Simulation summary

DFT (r2SCAN) run on Sc4MgO (space group C2/c), neutral O vacancy, O-rich finished: unrelaxed formation energy = 6.56 eV, change of net moment = -0.8 μB
DFT (r2SCAN) run on zincblende zinc sulphide, V_Zn⁰, zinc chemical potential at its upper limit finished: unrelaxed formation energy = 4.77 eV
r2SCAN+rVV10 run on monoclinic K3Dy2YTe6 (space group C2/m), V_Te⁰, 4i site at (0.24, 0, 0.71), Te-rich conditions finished: unrelaxed formation energy = 4.56 eV, change of net moment without 4f moments = 0.0 μB
DFT (r2SCAN) run on In3AlP4 (space group P-43m), neutral In vacancy, In-rich finished: unrelaxed formation energy = 4.84 eV
DFT (r2SCAN) run on tetragonal Mn2Sb (space group P4/nmm), neutral Sb vacancy, Sb-rich (remark: ends as Mn on Sb's site beside a vacancy of Mn) finished: unrelaxed formation energy = 2.93 eV, change of net moment = -2.8 μB
DFT (r2SCAN) run on monoclinic Cu2TiTe3 (space group C2/m), V_Te⁰, 4i site at (0.42, 0, 0.64), Te-rich conditions finished: unrelaxed formation energy = 3.20 eV
DFT (r2SCAN) run on Zr3CN2 (space group Immm), neutral C vacancy, C-rich finished: unrelaxed formation energy = 2.44 eV, change of net moment = 0.0 μB
r2SCAN+rVV10 run on monoclinic Cs3BP2 (space group C2/c), V_P⁰, phosphorus chemical potential at its upper limit finished: unrelaxed formation energy = 4.05 eV, change of net moment = 1 μB
DFT (r2SCAN) run on orthorhombic BaAg (space group Pnma), V_Ag⁰, silver chemical potential at its upper limit finished: unrelaxed formation energy = 0.79 eV, change of net moment = 0.0 μB
DFT (r2SCAN) run on orthorhombic HfRhPdAu (space group Pmmm), V_Rh⁰, rhodium chemical potential at its upper limit finished: unrelaxed formation energy = 2.73 eV, change of net moment = 0.0 μB
DFT (r2SCAN) run on chalcopyrite CuBS2, V_S⁰, sulfur chemical potential at its upper limit (remark: ends as Cu on S's site beside a vacancy of Cu) finished: unrelaxed formation energy = 4.52 eV, change of net moment = 0.0 μB
DFT (r2SCAN) run on rhombohedral LaAl3(BO3)4 (space group R32), V_La⁰, lanthanum chemical potential at its upper limit finished: unrelaxed formation energy = 15.22 eV, change of net moment = 3 μB
DFT (r2SCAN) run on orthorhombic lithium copper vanadate, Vac_Cu⁰, copper chemical potential at its upper limit finished: unrelaxed formation energy = 4.03 eV, change of net moment = 2.9 μB
r2SCAN+rVV10 run on tetragonal RbSn2Cl5 (space group I4/mcm), V_Cl⁰, Cl-rich growth conditions, 16l position at fractional coordinates 0.17, 0.67, 0.37 finished: unrelaxed formation energy = 3.51 eV, change of net moment = 1 μB
DFT (r2SCAN) run on MgZrN2 (space group I41/amd), neutral Zr vacancy, Zr-rich finished: unrelaxed formation energy = 13.70 eV
DFT (r2SCAN) run on trigonal barium dodecahydro-closo-dodecaborate (space group P31c), V_H⁰, 6c position, (x, y, z) = (0.09, 0.42, 0.82), hydrogen-rich environment finished: unrelaxed formation energy = 2.12 eV, change of net moment = 1 μB